DFT results

## an extra Sb atom in amorphous Ni50Zr50, relaxed from the largest voids, mean over sites
r2SCAN meta-GGA results
remark: a learned potential made the glass
Bader effective charge of Sb at the easiest hop's saddle, positive for electron loss: -0.94 e
volume assigned to antimony by Bader partitioning at the transition state of the lowest-activation-energy hop: 25.7 Å^3
magnetic moment of Sb at the easiest hop's saddle: 0 μ_B
distance between Sb and the closest neighboring atom at the saddle point of the lowest-barrier jump: 2.48 angstrom

## amorphous SiO2 slab bearing 4.1 OH per square nanometer of surface, loss peak (mostly the antisymmetric C-H stretch of CH3 bonded to N) in the infrared difference spectrum (after less before, reacting groups only, field normal to the surface, 20 cm-1 line width) of the step O-H* + (O)2Hf(C5H5)(NMe2)* → (O)3Hf(C5H5)* + HNMe2 (earlier: HfCp(NMe2)3 binds at O-H and loses NMe2 as HNMe2, then the grafted group loses NMe2 as HNMe2 to another O-H), cell covering 1.5 square nanometres
r2SCAN+rVV10 results
remark: such values missed their lab check in r2SCAN+rVV10; one small patch, and a learned potential made the glass; the product may have lower forms
band position (harmonic approximation): 3008 cm^-1

## bare Ru(0001), band of the twist of CH2 bonded to N and Ru (mixed with the rock of CH2 bonded to N and Ru; rock of CH3 bonded to N; one mode per cell) at the reacting site after the step NMe2* → MeN=CH2* + H* (earlier: NMe2 is adsorbed alone), 1.0 nm² cell
DFT (PBEsol) results
remark: such values missed their lab check in r2SCAN+rVV10; the product may have lower forms
band position (harmonic approximation): 1103 cm^-1

## otherwise adsorbate-free InAs(110) surface, reaction In(CH3)2* → InCH3* + CH3* (decomposition of an adsorbed fragment; the group's CH3 moves to a surface In atom that is three or more bonds from its site, and its In atom bonds to a surface In atom that is bonded to its site) at two bonded surface atoms (In-CH3 and As-In(CH3)2), cell cross-section 1.57 nm² parallel to the surface
r2SCAN+rVV10 results
d(C–In) at the TS (bond formed): 2.27 angstrom
R(In-In) in the transition-state geometry, new bond: 4.01 angstrom
transition-state interatomic distance of the In–C bond broken in the reaction: 2.77 angstrom
minimum possible magnitude of the imaginary frequency at the saddle point: 44 cm^-1

## O-vacancy defect in a-In-Ga-Sn-O of metal composition In:Ga:Sn = 1:1:1 (atomic)
DD-PBE0 results
remark: a learned potential made the glass; not checked against measurements
σ(Em,min) over sites, single vacancy hop, q = +2: 0.39 eV

## cubic diamond (C), complex formed by a substitutional As impurity and a C interstitial, charge +2, spin 1/2, about Cs symmetry, nucleus: C with 3 C at 1.40 to 1.49 Å and 1 As at 1.82 Å, 2.15 Å from the atom with the most spin
r2SCAN on HSE06 geometries results
remark: in a test radical the isotropic part was over 25% off the all-electron value
isotropic HFCC for ¹³C: 85.9 MHz
axial component b of the carbon-13 hyperfine tensor (A∥ = a + 2b): 11.6 MHz

## reaction Ni(Me-amd)2(g) + 8 H2O(g) → Ni(s) + 4 CO2(g) + 4 HCN(g) + 15 H2(g), Me-amd: N,N'-dimethylacetamidinate
optB88-vdW//rev-vdW-DF2 results
remark: this method missed its lab check, putting depositions too far uphill
reaction energy without zero-point or thermal corrections: 9.66 eV
reaction free energy ΔG(T = 200 °C, pi = 1 bar for each gas): -1.62 eV
reaction free energy ΔG(T = 300 °C, pi = 1 bar for each gas): -3.32 eV
reaction free energy ΔG(T = 400 °C, pi = 1 bar for each gas): -5.07 eV

## uncharged 180° domain wall in NbOI2-type NbOF2 monolayer, started between two pairs of chains, two walls per 4 cells
r2SCAN+rVV10 results
remark: not checked against measurements; the wall may be at a saddle, and functionals differ widely
σDW (negative if stripe domains are more stable): -1.75 meV/Å
domain wall thickness from the maximum gradient between adjacent rows: 2.8 angstrom
polar displacement ratio u_max/u0 (peak between walls over uniform layer): 1.14